Computed values

Calculations on Ni3Zn2Si (#65) with DFT-r2SCAN yield a colour CIELAB (L*) of 74, a colour CIELAB (a*) of 3, a colour CIELAB (b*) of 9 and a colour CIELAB (C*) of 10.
With r2SCAN+rVV10, we obtain for La8Ir3PdTe4 (#166) a mean interband ε2 from 800 to 2500 nm of 8.7.
Calculations on Pb(SeH)Br (#12) with DFT-r2SCAN yield a r2SCAN gap without the coupling of 2.02 eV.
With DFT-r2SCAN, we obtain for BaNi5P3 (#63) a states at the Fermi level of 0.55 per eV per atom.
Calculations on RbCu2ThCl8 (P-1) with DFT-HSE06 yield a computed band gap of 0.88 eV.
Calculations on GaAl7N8 (#8) with DFT-r2SCAN yield a shear modulus of 130 GPa, a Young's modulus of 323 GPa, a Poisson ratio of 0.24, a density of 3.65 g/cm³, a hydrostatic bulk modulus of 209 GPa and a universal anisotropy index of 0.04.
Calculations on NaAgCdCl4 (#74) with r2SCAN+rVV10 yield a hole mass (along b) of 2.8 m_e, a hole mass (along c) of 4.7 m_e and a hole mass (along a) of 6.0 m_e.
With r2SCAN+U+rVV10 shifted to the HSE06 gap, we obtain for CsCdVCl6 (#5) a refractive index at 589 nm (at 18° from c) of 1.71, a refractive index at 589 nm (at 18° from a) of 1.73 and a refractive index at 589 nm (along b) of 1.74.
With r2SCAN+U, we obtain for Sr3NiTc2O9 (P-3m1) a largest spin moment within a sphere of 1.71 μB.
Calculations on Sc3As (#82) with DFT-r2SCAN yield an electrons per atom (filled shells, Sc 3d) of 1.9, a band centre from the Fermi level (filled shells, Sc 3d) of -1.27 eV, an electrons per atom (filled shells, As 4s) of 1.6, a band centre from the Fermi level (filled shells, As 4s) of -11.60 eV, an electrons per atom (filled shells, As 4p) of 4.1 and a band centre from the Fermi level (filled shells, As 4p) of -3.73 eV.
With DFT-r2SCAN, we obtain for Sc6Sb2AsSe3 (#12) a colour CIELAB (L*) of 64, a colour CIELAB (a*) of 1, a colour CIELAB (b*) of -2 and a colour CIELAB (C*) of 2.
With r2SCAN+rVV10, we obtain for C13H10N2O6 (#2) an energy above hull of 415 meV/atom, a cohesive energy of 5.05 eV/atom and a density of 1.65 g/cm³.
Calculations on Mg2Ag3Ga (#10) with DFT-r2SCAN yield an elastic constant (C11) of 133 GPa, an elastic constant (C12) of 70.8 GPa, an elastic constant (C13) of 27.6 GPa, an elastic constant (C22) of 82.0 GPa, an elastic constant (C23) of 69.4 GPa and an elastic constant (C33) of 121 GPa.
Calculations on BaSrHfZrO6 (#4) with DFT-r2SCAN yield an electrons per atom (filled shells, Ba 5p) of 5.9, a band centre from the valence band top (filled shells, Ba 5p) of -10.35 eV, an electrons per atom (filled shells, Hf 5d) of 1.8, a band centre from the valence band top (filled shells, Hf 5d) of -2.68 eV, an electrons per atom (filled shells, Zr 4d) of 1.8 and a band centre from the valence band top (filled shells, Zr 4d) of -2.70 eV.
Calculations on OsBeSi (#107) with r2SCAN shifted to the HSE06 gap yield a refractive index at 589 nm (across c) of 3.97 and a refractive index at 589 nm (along c) of 4.06.
With DFT-r2SCAN, we obtain for ThPd6Hg (P4/mmm) a permittivity at 633 nm (ε1) of 12 and a permittivity at 633 nm (ε2) of 17.
With r2SCAN+U, we obtain for LiCuFeO4 (#74) a quadrupole coupling size (Cu) of 88.1 MHz, a highest NQR line (Cu) of 44.4 MHz, a field gradient Vzz (Fe) of -4.23 ×10²¹ V/m² and a field gradient's asymmetry (Fe) of 0.74.
Calculations on Ra2SrNpO6 (P21/c) with r2SCAN+U yield an electrons per atom (filled shells, Np 6d) of 1.8, a band centre from the valence band top (filled shells, Np 6d) of -2.67 eV, an electrons per atom (filled shells, Np 5f) of 3.6, a band centre from the valence band top (filled shells, Np 5f) of -1.08 eV, an electrons per atom (filled shells, O 2p) of 4.9 and a band centre from the valence band top (filled shells, O 2p) of -1.55 eV.
With DFT-r2SCAN, we obtain for PuPtIn (#189) a states at the Fermi level per eV per atom of its element (Pu 6d) of 0.56, a states at the Fermi level per eV per atom of its element (Pu 5f) of 1.54, a states at the Fermi level per eV per atom of its element (Pt 5d) of 0.16, a states at the Fermi level per eV per atom of its element (In 5s) of 0.031 and a states at the Fermi level per eV per atom of its element (In 5p) of 0.45.
Calculations on BaSrH3Br (#156) with r2SCAN shifted to the HSE06 gap yield a refractive index at 589 nm (across c) of 2.07 and a refractive index at 589 nm (along c) of 2.00.
With DFT-r2SCAN, we obtain for Y2IrAl (#11) a nearest neighbours (Ir–Al) of 2.56 Å and a nearest neighbours (Y–Ir) of 2.83 Å.
Calculations on MgNiIr4Ga2 (#123) with DFT-r2SCAN yield a plasma frequency of 4.69 eV, a rms Fermi velocity of 5.99 ×10⁵ m/s, a resistivity times mean free path of 16.3 ×10⁻¹⁶ Ω m², a lowest plasma frequency of 4.28 eV, a highest plasma frequency of 4.88 eV and a resistivity times mean free path along best axis of 15.1 ×10⁻¹⁶ Ω m².
Calculations on niobium dioxide (#12) with DFT-r2SCAN yield a permittivity at 633 nm (ε1) of 6.7 and a permittivity at 633 nm (ε2) of 5.6.
With DFT-r2SCAN, we obtain for Y2NiIr (#38) a width of hyperbolic range of 0.00 eV and a mean interband ε2 from 800 to 2500 nm of 28.
With DFT-r2SCAN, we obtain for Y3TiNi8 (#160) a states at the Fermi level of 0.66 per eV per atom.
Calculations on Sn2TeSe2 (#71) with r2SCAN+rVV10 yield a mean Bader charge (Sn) of 1.00 e, a mean Bader charge (Te) of -0.51 e and a mean Bader charge (Se) of -0.74 e.
Calculations on titanium pyrophosphate (#14) with DFT-r2SCAN yield a nearest neighbours (P–O) of 1.51 Å and a nearest neighbours (Ti–O) of 1.91 Å.
Calculations on Cs2Pb(NO3)2Cl2 (I41/amd) with r2SCAN shifted to the HSE06 gap yield a refractive index at long wavelengths of 1.78, an electronic permittivity of 3.17, a refractive index at 589 nm of 1.83, a birefringence at long wavelengths of 0.020, a birefringence at 589 nm of 0.037 and a Abbe number of 23.
With DFT-r2SCAN, we obtain for Ca6Zn2N (#225) an interband ε2 (0.5 eV) of 36, an interband ε2 (0.75 eV) of 12, an interband ε2 (1 eV) of 7.5, an interband ε2 (1.25 eV) of 6.6, an interband ε2 (1.5 eV) of 15 and an interband ε2 (2 eV) of 8.8.
Calculations on LiBi(CO3)2 (#148) with r2SCAN with spin–orbit coupling yield a valence spin splitting of 0.00 meV, a valence spin splitting coefficient α of 0.00 eV Å, a conduction spin splitting of 0.00 meV and a conduction spin splitting coefficient α of 0.00 eV Å.
Calculations on NbFe4Ir (#216) with DFT-r2SCAN yield a bulk modulus of 202 GPa.
With DFT-r2SCAN, we obtain for LuPt (Pnma) (remark: metallic, and in good metals electrons carry most of the heat) a bulk over shear modulus of 3.22, a longitudinal sound speed of 3.40 km/s, a transverse sound speed of 1.59 km/s, a mean sound speed of 1.79 km/s, a Debye temperature of 194 K and a minimum lattice thermal conductivity of 0.49 W/(m K).